Calculated properties

Within HSE06, defect chalcopyrite ZnAl$_{2}$Se$_{4}$ is found to have a calculated E$_{g}$ of 3.30 eV. As measured, it has a band gap of 3.68 eV (single crystal, 10 K, direct, from A exciton series limit, E||c, excitonic reflection spectra).

Ca2Pt3InGa4 (P-4m2) was studied in r2SCAN, where its bandwidth of hyperbolic dispersion equals 0.00 eV and its mean ε2 over 800–2500 nm (interband only, no Drude term) equals 34.

Within r2SCAN, Na$_{2}$UO$_{3}$(TeO$_{3}$) (R3, rhombohedral) is found to have an E above hull of 106 meV per atom, an energy of cohesion of 4.90 eV per atom, a ρ of 6.00 g/cm³ and a spin-orbit-corrected formation energy per atom of -2.226 eV per atom.

Within r2SCAN, Nb$_{2}$RuB$_{2}$ (Immm, orthorhombic) is found to have a magnetic moment of 0.05 Bohr magnetons per atom.

BaAu$_{3}$ (Pmmm, orthorhombic) was studied in r2SCAN, where its Ba 5d projected DOS at the Fermi level (states/eV per Ba atom) equals 0.26 and its Au 5d projected DOS at the Fermi level (states/eV per Au atom) equals 0.042.

Within r2SCAN+U shifted to the HSE06 gap, SrMgMn(PO$_{4}$)$_{2}$ (P$\bar{1}$, triclinic) is found to have a n (λ = 589 nm, E at 27° to b) of 1.67, a 589 nm refractive index for polarization 30° off the c-axis of 1.68 and an index of refraction at 49° to the a-axis for a wavelength of 589 nm of 1.69.

Within r2SCAN, Y$_{6}$CO$_{2}$N$_{3}$ (C2/m, monoclinic) is found to have a Bader partial charge averaged over Y sites of 1.90 e, a Bader partial charge averaged over C sites of -2.31 e, a Bader partial charge averaged over O sites of -1.54 e and a Bader partial charge averaged over N sites of -2.00 e.

Within r2SCAN+rVV10, RbTl2UTe4 (P2/m) is found to have a ΔE$_{f}$ of -0.71 eV per atom.

Within r2SCAN, ZrTa$_{3}$V$_{8}$ (P3m1, trigonal) is found to have an optical absorption per unit volume of a small spherical particle in water between 400 and 700 nm of 9.5 μm²/μm³ and an optical absorption per unit volume of a small spherical particle in water between 700 and 1350 nm of 3.3 μm²/μm³.

Ca2RhZn (P21/m) was studied in r2SCAN, where its λ at the reflectance dip equals 390 nm and its minimum reflectance of the dip equals 50 %.

Within r2SCAN, SrAg$_{2}$InGa (Imm2, orthorhombic) is found to have a cell volume per atom of 23.6 Å³/atom.

Within r2SCAN, Sr$_{2}$RuO$_{4}$ (I4$_{1}$/acd, tetragonal) is found to have a Ru 4d orbital occupancy per atom of 5.9, an occupied Ru 4d band center relative to the Fermi level of -3.96 eV, an O 2p orbital occupancy per atom of 5.1 and an occupied O 2p band center relative to the Fermi level of -3.84 eV.

AlTi$_{2}$O$_{5}$ (Cmcm, orthorhombic) was studied in r2SCAN+U shifted to the HSE06 gap, where its long-wavelength refractive index equals 3.22, its electronic contribution to the dielectric constant equals 10.4, its double refraction at long wavelengths equals 2.410, its 589 nm birefringence equals 1.933, its photon energy hν at the 1 per micron onset of direct absorption equals 0.67 eV and its calculated absorption onset energy minus bandgap equals 0.14 eV.

V$_{6}$SiC$_{3}$ (P2$_{1}$/m, monoclinic) was studied in r2SCAN, where its bulk modulus B$_{0}$ equals 244 GPa.

Sr$_{2}$CaSn$_{9}$ (P4/mmm, tetragonal) was studied in r2SCAN, where its bulk modulus B$_{0}$ equals 46 GPa.

CaCoF$_{4}$ (Cmmm, orthorhombic) was studied in r2SCAN+U, where its cell volume per atom equals 13.7 Å³/atom.

tetragonal NbRu was studied in r2SCAN, where its N(E$_{F}$) equals 1.12 per eV per atom.

Within r2SCAN+U, CuMn$_{2}$O$_{4}$ (Imma, orthorhombic) is found to have a Cu 3d projected DOS at the Fermi level (states/eV per Cu atom) of 0.027, a Mn 3d projected DOS at the Fermi level (states/eV per Mn atom) of 0.009 and an O 2p projected DOS at the Fermi level (states/eV per O atom) of 0.009.

Within r2SCAN, Hf$_{7}$Co$_{2}$Sn$_{2}$ (Imm2, orthorhombic) is found to have a N(E$_{F}$) of 0.80 per eV per atom.

Pd$_{5}$AuIn$_{6}$ (Cmmm, orthorhombic) was studied in r2SCAN, where its cell volume per atom equals 17.8 Å³/atom.

Within HSE06, BiNi$_{2}$ScO$_{6}$ (R3, rhombohedral) is found to have a largest magnitude of the magnetisation integrated over one Ni-centred atomic sphere of 1.70 μB.

Within r2SCAN + spin-orbit coupling, KAg2IrCl6 (R-3) is found to have a spin splitting ΔE$_{VB}$ of 0.00 meV, a valence-band spin-splitting constant of 0.00 eV Å, a conduction-band spin splitting of 0.00 meV and a linear spin-splitting coefficient of the conduction band of 0.00 eV Å.

Ti$_{5}$CN$_{4}$ (R$\bar{3}$m, rhombohedral) was studied in r2SCAN, where its Im ε$_{inter}$ at ħω = 0.5 eV equals 51, its Im ε$_{inter}$ at ħω = 0.75 eV equals 15, its Im ε$_{inter}$ at ħω = 1 eV equals 6.8, its Im ε$_{inter}$ at ħω = 1.25 eV equals 4.2, its Im ε$_{inter}$ at ħω = 1.5 eV equals 2.5 and its Im ε$_{inter}$ at ħω = 2 eV equals 2.9.

Ca$_{2}$AsH (P4/nmm, tetragonal) was studied in r2SCAN, where its H quadrupolar coupling constant C$_{Q}$ (absolute value) equals 0.0031 MHz and its frequency of the uppermost H NQR line equals 0.0023 MHz.